DFT results

Within r2SCAN+rVV10, AuGeSe$_3$ (C2/m) is found to have an elastic constant (C44) of 14.5 GPa, an elastic constant (C55) of 5.2 GPa, an elastic constant (C66) of 6.4 GPa, an elastic constant (C15) of 3.8 GPa, an elastic constant (C25) of 1.0 GPa and an elastic constant (C35) of -2.4 GPa.

Within r2SCAN meta-GGA, Sc$_2$Zr$_2$Co$_2$In$_5$ (P2/m) is found to have an elastic constant (C44) of 58.3 GPa, an elastic constant (C55) of 37.8 GPa, an elastic constant (C66) of 63.9 GPa, an elastic constant (C15) of -12.3 GPa, an elastic constant (C25) of -2.4 GPa and an elastic constant (C35) of 7.5 GPa.

C34H32CoN6O6 (P-1) was studied in r2SCAN+rVV10, where its elastic constant (C24) equals 7.5 GPa, its elastic constant (C25) equals -5.6 GPa, its elastic constant (C26) equals -3.2 GPa, its elastic constant (C34) equals 7.8 GPa, its elastic constant (C35) equals -10.1 GPa and its elastic constant (C36) equals -10.2 GPa.

Within r2SCAN+rVV10, CuSiF$_6$·4H$_2$O (P2$_1$/c) is found to have an elastic constant (C44) of 13.7 GPa, an elastic constant (C55) of 31.4 GPa, an elastic constant (C66) of 19.6 GPa, an elastic constant (C15) of -15.0 GPa, an elastic constant (C25) of -3.5 GPa and an elastic constant (C35) of -12.5 GPa.

Nb4Zn5 (I4/mmm) was studied in r2SCAN meta-GGA, where its elastic constant (C11) equals 155 GPa, its elastic constant (C12) equals 111 GPa, its elastic constant (C13) equals 123 GPa, its elastic constant (C33) equals 208 GPa, its elastic constant (C44) equals 66.8 GPa and its elastic constant (C66) equals 5.0 GPa.

Mg$_4$Pt$_3$Au (P4/mmm) was studied in r2SCAN meta-GGA, where its elastic constant (C11) equals 199 GPa, its elastic constant (C12) equals 75.7 GPa, its elastic constant (C13) equals 104 GPa, its elastic constant (C33) equals 146 GPa, its elastic constant (C44) equals 76.8 GPa and its elastic constant (C66) equals 60.6 GPa.

Within r2SCAN meta-GGA, HoCd$_3$ (Cmcm) is found to have an elastic constant (C11) of 74.7 GPa, an elastic constant (C12) of 57.0 GPa, an elastic constant (C13) of 52.8 GPa, an elastic constant (C22) of 102 GPa, an elastic constant (C23) of 32.9 GPa and an elastic constant (C33) of 127 GPa.

half-Heusler TiRhSb was studied in r2SCAN meta-GGA, where its elastic constant (C11) equals 230 GPa, its elastic constant (C12) equals 118 GPa and its elastic constant (C44) equals 66.3 GPa.

Within r2SCAN meta-GGA, monoclinic silicon diphosphate (P2$_1$/c) is found to have an elastic constant (C44) of 93.8 GPa, an elastic constant (C55) of 77.0 GPa, an elastic constant (C66) of 60.5 GPa, an elastic constant (C15) of -2.0 GPa, an elastic constant (C25) of -7.7 GPa and an elastic constant (C35) of -3.2 GPa.

Within r2SCAN+rVV10, C$_{24}$H$_{16}$Cd$_2$N$_{18}$ (P-1) is found to have an elastic constant (C44) of 4.7 GPa, an elastic constant (C55) of 4.8 GPa, an elastic constant (C66) of 8.8 GPa, an elastic constant (C14) of 2.6 GPa, an elastic constant (C15) of 3.6 GPa and an elastic constant (C16) of 5.9 GPa.

Within r2SCAN meta-GGA, Mn$_4$CoAl$_5$ (P4/mmm) is found to have an elastic constant (C11) of 214 GPa, an elastic constant (C12) of 18.6 GPa, an elastic constant (C13) of 76.2 GPa, an elastic constant (C33) of 122 GPa, an elastic constant (C44) of 127 GPa and an elastic constant (C66) of 100 GPa.

Within r2SCAN meta-GGA, Gd8Rh5C12 (C2/m) is found to have an elastic constant (C11) of 230 GPa, an elastic constant (C12) of 58.4 GPa, an elastic constant (C13) of 103 GPa, an elastic constant (C22) of 175 GPa, an elastic constant (C23) of 63.1 GPa and an elastic constant (C33) of 193 GPa.

Ba3Sr2Ga2 (C2/m) was studied in r2SCAN meta-GGA, where its elastic constant (C46) equals -0.1 GPa.

Within r2SCAN meta-GGA, CsCO$_2$N$_6$ (P2$_1$/c) is found to have an elastic constant (C44) of 3.8 GPa, an elastic constant (C55) of 3.3 GPa, an elastic constant (C66) of 9.4 GPa, an elastic constant (C15) of 1.9 GPa, an elastic constant (C25) of 1.4 GPa and an elastic constant (C35) of -1.8 GPa.

Within r2SCAN meta-GGA, CaAl$_2$GeO$_6$ (R-3) is found to have an elastic constant (C11) of 364 GPa, an elastic constant (C12) of 98.8 GPa, an elastic constant (C13) of 41.0 GPa, an elastic constant (C33) of 197 GPa, an elastic constant (C44) of 38.3 GPa and an elastic constant (C14) of -0.6 GPa.

Within r2SCAN meta-GGA, Y2Pd2Ga (Immm) is found to have an elastic constant (C44) of 13.9 GPa, an elastic constant (C55) of 25.9 GPa and an elastic constant (C66) of 50.8 GPa.

Ca$_2$MnPd$_7$P$_3$ (I-4m2) was studied in r2SCAN meta-GGA, where its elastic constant (C11) equals 188 GPa, its elastic constant (C12) equals 83.6 GPa, its elastic constant (C13) equals 104 GPa, its elastic constant (C33) equals 195 GPa, its elastic constant (C44) equals 45.8 GPa and its elastic constant (C66) equals 40.6 GPa.

CrFe$_5$Ir$_6$ (Immm) was studied in r2SCAN meta-GGA, where its elastic constant (C44) equals 168 GPa, its elastic constant (C55) equals 168 GPa and its elastic constant (C66) equals 166 GPa.

Within r2SCAN meta-GGA, Y$_5$Sc$_5$Si$_6$ (Amm2) is found to have an elastic constant (C44) of 70.0 GPa, an elastic constant (C55) of 57.2 GPa and an elastic constant (C66) of 57.6 GPa.

Nb3P (I-4) was studied in r2SCAN meta-GGA, where its elastic constant (C11) equals 287 GPa, its elastic constant (C12) equals 176 GPa, its elastic constant (C13) equals 153 GPa, its elastic constant (C33) equals 312 GPa, its elastic constant (C44) equals 75.9 GPa and its elastic constant (C66) equals 113 GPa.

Within r2SCAN meta-GGA, TiNbFe4 (P-3m1) is found to have an elastic constant (C11) of 296 GPa, an elastic constant (C12) of 93.9 GPa, an elastic constant (C13) of 80.8 GPa, an elastic constant (C33) of 285 GPa, an elastic constant (C44) of 75.7 GPa and an elastic constant (C14) of 1.0 GPa.

Cs$_4$PtP$_2$S$_8$ (P-1) was studied in r2SCAN+rVV10, where its elastic constant (C44) equals 8.4 GPa, its elastic constant (C55) equals 7.6 GPa, its elastic constant (C66) equals 6.6 GPa, its elastic constant (C14) equals -1.6 GPa, its elastic constant (C15) equals 0.4 GPa and its elastic constant (C16) equals -3.6 GPa.

Au$_2$Se$_3$ (auric selenide) (C2/c) was studied in r2SCAN+rVV10 (remark: elastically unstable), where its elastic constant (C44) equals 19.9 GPa, its elastic constant (C55) equals 6.0 GPa, its elastic constant (C66) equals 4.1 GPa, its elastic constant (C15) equals -9.2 GPa, its elastic constant (C25) equals 5.3 GPa and its elastic constant (C35) equals 0.3 GPa.

CaIrZn$_3$ (P4/nmm) was studied in r2SCAN meta-GGA, where its elastic constant (C11) equals 76.5 GPa, its elastic constant (C12) equals 58.9 GPa, its elastic constant (C13) equals 68.5 GPa, its elastic constant (C33) equals 169 GPa, its elastic constant (C44) equals 14.9 GPa and its elastic constant (C66) equals 55.7 GPa.